{"compound": "alpha-GeTe", "space_group": "R3m", "method": "LAK, Reuss's bound, as under hydrostatic pressure", "bulk modulus B0 [GPa]": 16, "measured": "bulk modulus = 49.9 GPa"}
{"compound": "KBa₂O", "space_group": "Cmme", "method": "r2SCAN+rVV10", "ρλ along the worst axis [×10⁻¹⁶ Ω m²]": 140, "spin polarization of the current [%]": -13}
{"compound": "Fr₂ZrW₃O₁₂", "space_group": "C2", "system": "Ba substitutional on Fr, at the allowed chemical potentials that minimize its formation energy", "method": "r2SCAN with HSE06 band edges", "remark": "further charges may be stable", "energy of defect formation with the Fermi level at the gap centre [eV]": -0.35}
{"compound": "Zr₃IrPd₂", "space_group": "Cmmm", "method": "DFT (r2SCAN)", "EFG Vzz (Ir) [×10²¹ V/m²]": 2.62, "EFG asymmetry (Ir)": 0.67, "Ir NQCC (absolute value) [MHz]": 51.8, "highest zero-field quadrupole resonance frequency of the Ir nuclei [MHz]": 27.8}
{"compound": "CaYCuS₃", "space_group": "Cmcm", "system": "valence-band holes", "method": "HSE06 + spin-orbit coupling", "Seebeck coefficient at 600 K and a carrier concentration of 1e+18 cm⁻³ [μV K⁻¹]": 641, "Seebeck coefficient at 600 K and a carrier concentration of 1e+19 cm⁻³ [μV K⁻¹]": 444, "Seebeck coefficient at 600 K and a carrier concentration of 1e+20 cm⁻³ [μV K⁻¹]": 258, "Seebeck coefficient at 600 K and a carrier concentration of 1e+21 cm⁻³ [μV K⁻¹]": 115}
{"compound": "Tl₃Np₂O₇", "space_group": "P1̄", "method": "DFT (r2SCAN)", "formation energy [eV atom⁻¹]": -2.29}
{"compound": "HfZrMnCo", "space_group": "P4mm", "method": "r2SCAN + spin-orbit coupling", "magnetocrystalline anisotropy energy per unit volume [MJ/m³]": 2.65, "anisotropy energy E_ani [meV per magnetic atom]": 0.57}
{"compound": "BaLa₂PtO₅", "space_group": "P4/mbm", "system": "Y substitutional on Ba", "method": "r2SCAN with HSE06 band edges", "(1+/0) charge transition level above the VBM [eV]": 2.80, "(1+/0) charge transition level below the CBM [eV]": 0.87}
{"compound": "FeCo₂Ni", "space_group": "Cmme", "method": "r2SCAN + spin-orbit coupling", "magnetocrystalline anisotropy energy per unit volume [MJ/m³]": 0.54, "anisotropy energy E_ani [meV per magnetic atom]": 0.037, "magnetocrystalline anisotropy field μ₀H_A [T]": 0.71, "hardness parameter κ": 0.43, "theoretical limit of the magnetic energy product (BH)_max [kJ/m³]": 675}
{"compound": "LaY", "space_group": "P6₃/mmc", "method": "DFT (r2SCAN)", "intraband plasma frequency [eV]": 2.90, "root-mean-square Fermi velocity [×10⁵ m/s]": 3.30, "figure of merit ρ0λ [×10⁻¹⁶ Ω m²]": 20.6, "lowest plasma frequency ωp [eV]": 2.80, "highest plasma frequency ωp in any direction [eV]": 2.95, "resistivity × MFP along the best axis [×10⁻¹⁶ Ω m²]": 20.1}
{"compound": "Ti₂VZnC", "space_group": "P4/mmm", "method": "r2SCAN + spin-orbit coupling", "anisotropy energy E_ani [meV per magnetic atom]": 0.0047}
{"compound": "AlSiP3", "space_group": "Pnma", "method": "DFT (r2SCAN)", "hole polaron effective mass [m₀]": 0.49}
{"compound": "Pmmn Cu3Sn(001) on I41md NbP(001)", "method": "r2SCAN+rVV10", "remark": "the work of separation and contact potential missed their lab checks", "work of separation (WoS) [J/m^2]": 1.63, "contact potential across the interface [eV]": 0.06}
{"compound": "C₃₀H₃₄Co₂N₄O₈", "space_group": "P1̄", "method": "r2SCAN+rVV10", "net magnetisation M of the isolated layer [μB per formula unit]": 6}
{"compound": "Sr3Ca2Bi3", "space_group": "P63/mcm", "method": "r2SCAN+rVV10", "density of states at the Fermi level with spin-orbit coupling [per eV per atom]": 0.02}
{"compound": "Rb₃UF₇", "space_group": "Cm", "method": "r2SCAN+U", "root-mean-square displacement of fluorine atoms along a at 298 K [Å]": 0.159, "root-mean-square displacement of fluorine atoms along b at 298 K [Å]": 0.176, "rms vibrational amplitude of fluorine in the c direction at 298 K [Å]": 0.171}
{"compound": "Ba3Lu4O9", "space_group": "R3", "system": "La on Ba's site, site 3a at 0 0 0, in the growth that favours it most", "method": "r2SCAN with HSE06 band edges", "remark": "further charges may be stable", "defect formation energy ΔHD,q (q = +1, EF = EV) [eV]": -3.66, "defect formation energy ΔHD,q (q = -1, EF = EV) [eV]": 5.95}
{"compound": "Rb₂Ag(CO₃)₂", "space_group": "C2/m", "method": "r2SCAN shifted to the HSE06 gap", "RI at 589 nm": 1.62}
{"compound": "YCo5P2", "space_group": "Immm", "method": "r2SCAN + spin-orbit coupling", "orbital moment per Y atom for M ∥ [0.55 1 0] [Bohr magnetons]": -0.001, "orbital moment per Y atom for M ∥ [1 −0.18 0] [Bohr magnetons]": -0.005}
{"compound": "MnNiRh₄Ga₂", "space_group": "P4/mmm", "method": "r2SCAN + spin-orbit coupling", "orbital moment μL of Mn for spins parallel to the c axis [Bohr magnetons]": 0.021, "orbital moment μL of Rh for spins parallel to the c axis [Bohr magnetons]": 0.022, "Mn orbital magnetic moment (spin quantization axis along a) [Bohr magnetons]": 0.021, "Rh orbital magnetic moment (spin quantization axis along a) [Bohr magnetons]": 0.019}
{"compound": "Sr₂GaTaO₆", "space_group": "I4/m", "system": "W substitutional on Ta", "method": "r2SCAN with HSE06 band edges", "remark": "further charges may be stable", "(1+/0) charge transition level above the VBM [eV]": 4.06, "(1+/0) charge transition level below the CBM [eV]": 1.60, "(0/1-) charge transition level above the VBM [eV]": 4.49, "(0/1-) charge transition level below the CBM [eV]": 1.17, "(1-/2-) charge transition level above the VBM [eV]": 5.49, "(1-/2-) charge transition level below the CBM [eV]": 0.17}
{"compound": "La2IrSn", "space_group": "Cmcm", "system": "193Ir Mössbauer spectrum", "method": "DFT (r2SCAN)", "ΔEQ(Ir) [mm/s]": -8.65, "EFG Vzz (Ir) [×10²¹ V/m²]": -56.1, "EFG asymmetry (Ir)": 0.07}
{"compound": "HfN(100)–single-layer Bi₂Se₃ interface", "method": "r2SCAN+rVV10 with HSE06 band edges", "remark": "the sheet didn't stay whole; this method failed a lab check: a barrier's change between two contacts, against spectra", "n-type barrier height [eV]": -1.007}
{"compound": "RbLaW2O8", "space_group": "C2/m", "system": "W on La's site, in the growth that favours it most", "method": "r2SCAN with HSE06 band edges", "energy of defect formation with the Fermi level at the gap centre [eV]": 1.43}